Simulation summary

We ran r²SCAN+rVV10 on Sn2GeCuSe4 in No. 6 and found that its D(E) averaged from about 0.2 eV below to about 0.2 eV above E_F is 0.430 states/eV per atom.

When CH3BCl5NSi in P21/m is calculated with r²SCAN+rVV10, the directionally averaged hole effective mass (harmonic mean) is 2.860 m_e.

We ran HSE06 on Cd2PbSiBi4 in No. 121 and found that its calculated band gap is 0.00 eV.

When Ti2WPt3 in No. 156 (at 9 GPa) is calculated with r2SCAN (remark: doubtful), the atomic volume is 15.1 Å^3/atom.

When PbSbF5 in Cc is calculated with vdW-DF-C09, the electron effective mass m* is 1.29 m_e.

When LiZn2ScO4 in No. 121 is calculated with MACE-MPA-0 (machine-learned potential), the atomic volume is 12.4 Å^3/atom.

We ran rev-vdW-DF2 on Sc2CI2 in No. 164 (-1.5% (0001) biaxial strain) and found that its calculated band gap is 0.00 eV.

When Mg2Y3Sn in No. 164 (+2.4% (0001) biaxial strain) is calculated with MGGAC, the D(E) averaged from about 0.2 eV below to about 0.2 eV above E_F is 0.497 states/eV per atom.

When Au2Sn3Pb in No. 132 is calculated with GAM, the energy relative to the Pn-3m ordering is -7.045 meV per atom.

When Ag2CdBr2I2 in No. 1 is calculated with r2SCAN, the v_t (polycrystal) is 0.930 km/s and the Debye temperature from elastic wave velocities is 95.23 K.

When Pb5Zn2Se2Te5 in No. 160 is calculated with HSE06, the calculated band gap is 0.61 eV.

We ran SevenNet-0+D3(BJ) (machine-learned potential) on ordered In0.4Ga0.6P in No. 8 (uniaxial strain ε = +2.4% along [010]) and found that its atomic volume is 22.3 Å^3/atom.